Computed values

crystal, system, method, remark, result
the aqueous cleavage of the Si-Ge bond of Si(GeH3)(OH)2-GeH3 (a cluster model of SiGe) by HF with HCl, "3 further explicit waters, etchant at 1 mol/L, its parts already together, associative path", r²SCAN-D4/SMD//B3LYP-D4, this method missed its lab check, "Gibbs energy of the reactant complex relative to the separated reactants (25 °C) 12.6 kJ/mol; Gibbs energy of the first transition state relative to the separated reactants (Si-F forms and H transfer, 25 °C) 61.7 kJ/mol; Gibbs energy of the first intermediate relative to the separated reactants (adduct, 25 °C) 50.6 kJ/mol; Gibbs energy of the second transition state relative to the separated reactants (Si-Ge breaks, 25 °C) 69.0 kJ/mol; Gibbs energy of the second intermediate relative to the separated reactants (with the bond broken and a new group on the center, 25 °C) 52.0 kJ/mol; Gibbs energy of the product complex relative to the separated reactants (25 °C) -89.3 kJ/mol"
Hf-substituted wurtzite AlN (cation-site fraction 6.25%) with compensating cation vacancies (cation-site fraction 2.08%), "zero stress, one Al44Hf3N48 SQS supercell, coherent switching path through the planar layered-hexagonal structure", r²SCAN+rVV10, not checked against measurements, "switching barrier 177.8 meV per formula unit; energy of the reversed state relative to the start, with the dopants left in place 2.5 meV per formula unit; spontaneous polarization (half the charge switched along c) 128.2 μC/cm²"
gas-phase reaction Ir(Me-amd)(C2H4)2 → Ir(Me-amd)(C2H4) + C2H4, "Me-amd: N,N'-dimethylacetamidinato", ωB97M(2)//PBE0-D3(BJ), not checked against measurements, bond dissociation enthalpy at 298 K 219.9 kJ/mol
aqueous half-reaction [Cu(C2H7NO)(H2O)4]²⁺ + e⁻ ⇌ [Cu(C2H7NO)(H2O)]⁺ + 3 H2O, "ligand, in any protonation state: ethanolamine", r²SCAN-D4/SMD//B3LYP-D4 with 12 explicit outer waters, the method's mean absolute error on like measurements is 0.30 V, standard reduction potential vs SHE -0.14 V
α-quartz silica, "interstitial oxygen paired with hydrogen at an interstitial site (O_i–H_i), energetically preferred configuration in each charge state", HSEsol, not checked against measurements, transition level above valence band (0/-1) 2.76 eV; pressure coefficient of the transition level's height above the valence band (0/-1) 10 meV/GPa; pressure coefficient of the transition level's depth below the conduction band (0/-1) 94 meV/GPa
Ga-Zn-O in the amorphous phase (Ga:Zn at. ratio 1:1), "Zn atom (bonded to 4 O; 3.12 Å from the defect) at an O vacancy holding two H (charge 0; as two H on metals; the missing O was bonded to 2 Ga and 1 Zn; nearest metals Ga at 1.8 Å, Zn at 1.9 Å, Ga at 2.2 Å, Zn at 3.2 Å and Ga at 3.2 Å)", r²SCAN, not checked against measurements; a learned potential made the glass; with the core hole its sign may differ, initial-state Zn 1s binding-energy shift (relative to its element's mean in the defect-free film) 0.12 eV; initial-state Zn 1s binding-energy shift (relative to the same atom without the defect) -0.01 eV
gas-phase silylation Si(CH3)3(N(CH3)2) + Si2H6 → CH3Si(CH3)2SiH3 + SiH3N(CH3)2, -, r²SCAN-D4//ωB97X-D3(BJ), not checked against measurements, reaction enthalpy at 298 K 16.0 kJ/mol
one Ca atom on free-standing monolayer h-BN with a single N vacancy, -, RPBE on r²SCAN+rVV10 geometries, the same calculation in r2SCAN+rVV10 missed its lab check, "binding energy (at its deepest site, against the free atom, positive if bound) 0.98 eV; energy relative to the free atom (at the transition state for passing through) 2.60 eV; energy relative to an adatom on the pristine sheet (at its deepest site) -1.08 eV; energy relative to an adatom on the pristine sheet (at the transition state for passing through) 2.50 eV"
clean Ta(110), "surface Ta atom (bonded to H and 10 Ta; level with the adsorbate-free surface's top heavy atom; one of 2 alike) beside reacted H2O (split into OH (on Ta) and H (on Ta)), 0.81 nm⁻² coverage", r²SCAN ΔSCF on r²SCAN+rVV10 geometries, other products may be lower, "core-level Ta 4f7/2 binding energy (from the Fermi level, calibrated to one measured line) 22.03 eV; core-level Ta 4f7/2 binding-energy shift (relative to the substrate's own line) 0.46 eV; initial-state part of the Ta 4f7/2 shift (relative to the substrate's own line) 0.57 eV; final-state (screening) part of the Ta 4f7/2 shift (relative to the substrate's own line) -0.11 eV"
bare W(110), "reaction Mo(NtBu)2(NMe2)2 → Mo(NtBu)(NMe2)2* + NtBu* (Mo(NtBu)2(NMe2)2 = bis(tert-butylimido)bis(dimethylamido)molybdenum) at a full inhibitor layer of (dimethylamino)trimethylsilane (bound by SiMe3(NMe2) → SiC5H14N* + ½ H2; 2.0 per nm²), 1.48 nm² cell", rev-vdW-DF2//r²SCAN+rVV10, "not checked against measurements; from a constrained structure, not a true saddle; its electronic state is in doubt; the inhibitors move aside, over an unknown barrier", "transition-state energy (relative to the separated reactants) 5.34 eV; activation barrier (from the adsorbed state) 5.93 eV; shift of the transition-state energy by the inhibitor (inhibited less uninhibited surface, each at its best site) 9.79 eV"
scandium–nickel neutral-atom pair in isolation, "lowest-lying state found, measured from the free-atom dissociation limit", scalar-relativistic ωB97M-V, not checked against measurements, interaction energy (1.8 Å apart) -0.681 eV
orthorhombic Pbca (antipolar) Hf0.5Zr0.5O2 doped with Si at a 6.25% cation-site fraction and made O-deficient by uncompensated vacancies on 3.12% of O sites, "0 GPa, Hf15Zr15Si2O62 quasirandom supercell, single configuration", PBEsol, not checked against measurements, shortest edge of the pseudocubic cell 5.000 Å; middle edge of the pseudocubic cell 5.046 Å; longest edge of the pseudocubic cell 5.208 Å